Formula; Space group; Case; Method; Remark; Result
CaAgCuF6; R-3; -; DFT-r2SCAN; -; computed direct band gap 0.91 eV
Fe2F7; I4/mmm; -; r²SCAN+U; -; mean atomic volume 12.8 Å^3/atom
Cd3MnS4; P-43m; -; PBEsol+DMFT at 600 K, paramagnetic; -; "maximum DMFT instantaneous local moment √⟨m_z²⟩ 4.81 μB; max. long-lived local moment m_z (DMFT, PM phase) 4.8 μB; computed energy gap of the paramagnetic state from dynamical mean-field theory 1.7 eV"
thallium selenide (Tl₂Se); P3̄m1, No. 164; -; vdW-DF-cx; -; mean atomic volume 31.2 Å^3/atom
strontium chromium molybdenum oxide (Sr₂CrMoO₆); C2/m, No. 12; -; r²SCAN+U; -; computed direct band gap 0.78 eV
Li2FeSiO4; P2/c; -; r²SCAN+U; -; ΔE_f -2.35 eV per atom
GdVO3; Pnma; -; r²SCAN+U; -; ΔE_f -3.24 eV per atom
CaMg2P2; P-3m1; no spin; DFT-r2SCAN; -; mean atomic volume 21.6 Å^3/atom
layered LiCoO₂; -; -; r²SCAN+U+rVV10; -; net magnetic moment μ 0.00 μ_B/atom
cesium iron oxide (CsFeO₂); P4₁2₁2, No. 92; -; PBE+U; -; computed direct band gap 3.04 eV
intermetallic Lu₂CoIn; Fm3̄m, No. 225; non-spin-polarized; DFT-r2SCAN; -; "mass density 10.42 g/cc; cohesive energy of the solid 4.11 eV per atom; total density of states (TDOS) at E_F 0.70 per eV per atom"
Hf₂BTe MAX phase; -; -; DFT-PBE; -; "shear modulus of elasticity 86 GPa; modulus of elasticity 209 GPa"
SmMgAu2; Fm-3m; -; DFT-PBE; 4f moments left out; net magnetic moment μ 0.00 μ_B/atom
ZnMnS2; Pna21; -; DFT-r2SCAN; -; "maximum local moment m_max 4.14 μB; saturation magnetic polarisation J_s 0.00 T; energy of the lowest non-ferromagnetic order relative to the ferromagnetic state -103 meV per magnetic atom"
RbAu₂Br₅Cl₂; C2/c, No. 15; -; DFT-HSE06; -; computed E_gap 1.56 eV
nickel niobium oxide (Ni₄Nb₂O₉); C2/c, No. 15; -; r²SCAN+U; -; computed direct band gap 2.64 eV